At the optB88-vdW//rev-vdW-DF2 level, the reaction Ru(CH3C(O)CHC(CH2)O)(acac)2* → Ru(acac)2* + CH3C(O)CHC(CH2)O* on Ru(0001) (acac: acetylacetonate) (remark: this method puts whole depositions too far uphill; close to its periodic image, so may depend on the cell's size) shows a reaction energy for separately adsorbed reactants and products of -0.43 eV.

According to optB88-vdW//rev-vdW-DF2, O$_{2}$* → 2 O* on Al/Rh-terminated RhAl(110) (remark: not checked against measurements) has a reaction energy for separately adsorbed reactants and products of -4.57 eV.

According to optB88-vdW//rev-vdW-DF2, the surface step cyclo[C(CHCH$_{2}$)CHCHCHCH]* → cyclo[C(CCH$_{2}$)CHCHCHCH]* + H* on the Ru/Si-terminated CsCl-type RuSi(110) surface (remark: not checked against measurements) has a reaction energy for separately adsorbed reactants and products of 0.56 eV.

According to RPBE//rev-vdW-DF2, the elementary step CH$_{3}$NC* + * → CH$_{2}$NC* + H* on Rh(111) (remark: not checked against measurements) has a reaction energy for separately adsorbed reactants and products of 0.29 eV.

According to rev-vdW-DF2, Mo(CH$_{2}$CHCH$_{2}$)$_{4}$* + H* -> Mo(CH$_{2}$CHCH$_{2}$)$_{3}$* + CH$_{3}$CHCH$_{2}$* on Mo (110) (remark: this method puts whole depositions too far uphill) has a reaction energy for separately adsorbed reactants and products of -3.68 eV.

At the rev-vdW-DF2//r2SCAN+rVV10 level, the etch step *Ti + *NH2 + HF(g) → *Ti-F + NH3(g) (HF turning NH2 into NH3; once the site has reacted with 2 HF) on adsorbate-free TiN(100) (1.16 nm² supercell) (remark: not checked against measurements; its electronic state is in doubt) shows a ΔE$_{rxn}$ (separated reactants → adsorbed products, before desorption) of -1.94 eV and an E$_{des}$(product) of 1.35 eV.

At the rev-vdW-DF2 level, the ring opening of cyclic C6* to a C6* chain on the Ir(111) surface (chain-C6: a chain of bare carbon atoms, ring-C6: a ring of bare carbon atoms) (remark: not checked against measurements) shows a reaction energy for separately adsorbed reactants and products of 0.16 eV.

At the rev-vdW-DF2//r2SCAN+rVV10 level, the reaction O-H* + Hf(NO3)4 → O-Hf(NO3)3* + HNO3 on OH-terminated amorphous Al$_{2}$O$_{3}$ (7.2 OH nm⁻²) (surface cell area 1.11 nm²) (remark: not checked against measurements; one patch of a glass that a learned potential made; other bonds change too; the slab has a lower form) shows an adsorbed-product state energy with respect to the isolated reactants of -1.12 eV, a net reaction energy with reactants and products at infinite separation of -0.58 eV and an energy of desorption of the volatile product of 0.54 eV.

At the r2SCAN+rVV10 level, the reaction Ti-O + HF → Ti-F + H-O of one molecule with one Ti-O bond in a-TiO$_{2}$ (for cleavage of one 1.78 Å bond selected for a low transition-state energy, where the attacked Ti has 5 O neighbors and the departing O has 2 Ti neighbors, with an Ti–O–Ti angle of 131°) (remark: this method missed its lab check on reaction energies; a learned potential made the glass; other bonds change too; the search is unsure in glasses with a metal; the attacked bond doesn't fully break; the energy may include a settling of the glass) shows an energy of the product minus that of the free molecule plus the empty glass of -0.84 eV.

According to rev-vdW-DF2//r2SCAN+rVV10, the reaction HfCl4 → HfCl3* + Cl* at a full inhibitor layer of CF3COOH (bound by CF3COOH → C2O2F3* + ½ H2; 6.1 per nm²) on bare Cu(111) surface (surface cell area 1.48 nm²) (remark: not checked against measurements; the inhibitors move aside, over an unknown barrier) has an adsorbed-product state energy with respect to the isolated reactants of 0.10 eV.

At the HSE06-D3(BJ)//r2SCAN+rVV10 level, the reaction Ru(C6H6)(chd) → Ru(C6H6)* + chd (with further changes of bonds; Ru(C6H6)(chd) = (benzene)(1,3-cyclohexadiene)ruthenium) on OH-terminated amorphous SiO$_{2}$ (4.1 OH nm⁻²) (surface cell area 1.45 nm²) (remark: not checked against measurements; one patch of a glass that a learned potential made; other bonds change too; the slab has a lower form) shows a net reaction energy with reactants and products at infinite separation of 1.46 eV.

According to rev-vdW-DF2//r2SCAN+rVV10, the reaction OH* + Si(nBu)(OH)3 → C4H11O3Si* + H2O (Si(nBu)(OH)3 = butyltrihydroxysilane) on OH-terminated amorphous HfO$_{2}$ (6.7 OH nm⁻²) (surface cell area 1.19 nm²) (remark: not checked against measurements; one patch of a glass that a learned potential made) has an adsorbed-product state energy with respect to the isolated reactants of -1.69 eV, a net reaction energy with reactants and products at infinite separation of -0.78 eV and an energy of desorption of the volatile product of 0.91 eV.

At the r2SCAN+rVV10//rev-vdW-DF2 level, the reaction Ta(N(CH3)2)3(NH3)* → Ta(N(CH3)2)2(NH3)* + N(CH3)2* on N-terminated ε-TaN(10-11) (remark: this method puts whole depositions too far uphill) shows a reaction energy for separately adsorbed reactants and products of -1.05 eV.

According to r2SCAN+rVV10//rev-vdW-DF2, SiCl$_{3}$N(CH$_{3}$)$_{2}$* → SiCl$_{2}$N(CH$_{3}$)$_{2}$* + Cl* on Co/Si-terminated CoSi(100) (remark: not checked against measurements; an adsorbed state has a lower form, perhaps behind a barrier; the slab's lower magnetic state isn't used) has a reaction energy for separately adsorbed reactants and products of -1.44 eV.

At the optB88-vdW//rev-vdW-DF2 level, the transfer of one C atom from CH$_{3}$C* to the Si/Ti-terminated C54-TiSi$_{2}$(131) surface (axes a < b < c) to give CH$_{3}$* and C* (remark: not checked against measurements; the surface itself rearranges) shows a reaction energy for separately adsorbed reactants and products of 0.46 eV.

According to r2SCAN+rVV10//rev-vdW-DF2, dissociation of adsorbed AlH(CH$_{3}$)I into Al(CH$_{3}$)I* and H* on Al-terminated θ-CuAl$_{2}$(001) (remark: this method puts whole depositions too far uphill) has a reaction energy for separately adsorbed reactants and products of 0.37 eV.